DFT results

formula  system  theory  remark  result
Rb + Cd system (two neutral atoms in free space)  lowest electronic state found, unrestricted calculation  scalar-relativistic r2SCAN  -  net number of unpaired spins (0.3 Å apart) 3; net number of unpaired spins (0.35 Å apart) 1; net number of unpaired spins (0.4 Å apart) 3; net number of unpaired spins (0.45 Å apart) 5; net number of unpaired spins (0.5 Å apart) 3; net number of unpaired spins (0.6 Å apart) 3
a free-standing (010) film of 6 cation layers cut from polar orthorhombic (Pca21) Hf0.5Zr0.5O2  polar axis c, Hf and Zr in alternate planes, bare  r2SCAN+rVV10  not checked against measurements  spacing between cation layers 1 and 2 (counted from the surface, mean of both faces) 2.264 Å; spacing between cation layers 2 and 3 (counted from the surface, mean of both faces) 2.703 Å; spacing between cation layers 3 and 4 (counted from the surface, mean of both faces) 2.327 Å
single Mo adatom on a free-standing pristine 1T-HfS2 monolayer  -  RPBE on r2SCAN+rVV10 geometries  the same calculation in r2SCAN+rVV10 missed its lab check; may not be converged  binding energy (at its deepest site, against the free atom, positive if bound) 3.10 eV; energy relative to the free atom (at the transition state for passing through) -0.50 eV
TiCl4 on fluorinated α-Al2O3(0001), terminal F density 5.1 nm⁻², bridging F density 5.1 nm⁻²  molecular adsorbate, areal density 0.73 nm⁻²  r2SCAN+rVV10  -  deformation energy of the surface 1.51 eV; deformation energy of the adsorbate 1.15 eV; interaction energy of the deformed adsorbate and surface -3.53 eV; nonlocal dispersion term of the adsorption energy -0.36 eV; zero-point energy change on adsorption 0.03 eV; highest harmonic wavenumber of the adsorbate 526 cm-1